First-principles data

According to ωB97X-D3(BJ), gaseous GeCl2(PH3)⁻ (doublet, in loosely held pieces, anion of: dichloro(phosphine)germanium) has a shortest germanium–chlorine distance of 2.311 Å and a R_Ge–P of 3.602 Å.
According to ωB97X-D3(BJ), gaseous GeCl3(OSiH3)⁺ (doublet, cation of: trichloro(siloxy)germane) (remark: the ion is at best metastable) has a center-to-ligand d_min(Ge–Cl) of 2.066 Å, a longest center-to-ligand Ge–Cl distance of 2.252 Å, a R_Ge–O of 1.751 Å, a smallest angle subtended at germanium by two bonded chlorine atoms of 107 deg, a θ_max(Cl–Ge–Cl) of 117 deg and a smallest angle between Ge–Cl and Ge–O bonds at the same Ge atom of 97 deg.
According to ωB97X-D3(BJ), gaseous GeCl3(OSiMe3)⁻ (doublet, anion of: trichloro(trimethylsiloxy)germane) has a center-to-ligand d_min(Ge–Cl) of 2.233 Å, a longest center-to-ligand Ge–Cl distance of 2.392 Å, a R_Ge–O of 1.779 Å, a smallest angle subtended at germanium by two bonded chlorine atoms of 101 deg, a θ_max(Cl–Ge–Cl) of 150 deg and a smallest angle between Ge–Cl and Ge–O bonds at the same Ge atom of 96 deg.
At the ωB97X-D3(BJ) level, gaseous GeCl2(NEtMe)⁻ (singlet, anion of: dichloro(ethylmethylamido)germanium) shows a center-to-ligand d_min(Ge–Cl) of 2.309 Å, a longest center-to-ligand Ge–Cl distance of 2.361 Å, a R_Ge–N of 1.889 Å, a Cl–Ge–Cl valence angle of 95 deg, a smallest angle between Ge–Cl and Ge–N bonds at the same Ge atom of 96 deg and a max. bond angle Cl-Ge-N of 98 deg.
According to ωB97X-D3(BJ), gaseous GeCl4(py)⁻ (doublet, in loosely held pieces, anion of: tetrachloro(pyridine)germanium) has a shortest germanium–chlorine distance of 2.218 Å and a R_Ge–N of 6.935 Å.
At the ωB97X-D3(BJ) level, gaseous GeCl2(thf) (name: dichloro(tetrahydrofuran)germanium) shows a center-to-ligand d_min(Ge–Cl) of 2.215 Å, a longest center-to-ligand Ge–Cl distance of 2.241 Å, a R_Ge–O of 2.140 Å, a Cl–Ge–Cl valence angle of 99 deg, a smallest angle between Ge–Cl and Ge–O bonds at the same Ge atom of 89 deg and a max. bond angle Cl-Ge-O of 91 deg.
According to PBE0-D3(BJ), gaseous GeCl3(NH2) has a shortest Ge-Cl bond in the coordination sphere of the central atom of 2.120 Å, a longest center-to-ligand Ge-Cl distance of 2.138 Å, a Ge-N bond distance, center to ligand of 1.799 Å, an IAO charge on the central Ge of 1.14 e and a net Bader charge on the Ge center of 2.05 e.
According to ωB97X-D3(BJ), gaseous GeCl3(OEt) (name: trichloro(ethoxy)germane) has a center-to-ligand d_min(Ge–Cl) of 2.104 Å, a longest center-to-ligand Ge–Cl distance of 2.120 Å, a R_Ge–O of 1.739 Å, a smallest angle subtended at germanium by two bonded chlorine atoms of 108 deg, a θ_max(Cl–Ge–Cl) of 110 deg and a smallest angle between Ge–Cl and Ge–O bonds at the same Ge atom of 107 deg.
According to PBE0-D3(BJ), gaseous GeCl3(NEt2) has a shortest Ge-Cl bond in the coordination sphere of the central atom of 2.125 Å, a longest center-to-ligand Ge-Cl distance of 2.147 Å, a Ge-N bond distance, center to ligand of 1.794 Å, an IAO charge on the central Ge of 1.10 e and a net Bader charge on the Ge center of 2.03 e.
According to PBE0-D3(BJ), gaseous GeCl3(NHEt) has a shortest Ge-Cl bond in the coordination sphere of the central atom of 2.122 Å, a longest center-to-ligand Ge-Cl distance of 2.141 Å, a Ge-N bond distance, center to ligand of 1.793 Å, an IAO charge on the central Ge of 1.12 e and a net Bader charge on the Ge center of 2.04 e.
According to ωB97X-D3(BJ), gaseous GeCl3(OtBu) (name: (tert-butoxy)trichlorogermane) has a center-to-ligand d_min(Ge–Cl) of 2.109 Å, a longest center-to-ligand Ge–Cl distance of 2.122 Å, a R_Ge–O of 1.731 Å, a smallest angle subtended at germanium by two bonded chlorine atoms of 107 deg, a θ_max(Cl–Ge–Cl) of 109 deg and a smallest angle between Ge–Cl and Ge–O bonds at the same Ge atom of 106 deg.
According to ωB97X-D3(BJ), gaseous GeCl2(SMe2)⁻ (doublet, in loosely held pieces, anion of: dichloro(dimethyl sulfide)germanium) has a shortest germanium–chlorine distance of 2.317 Å and a R_Ge–S of 5.340 Å.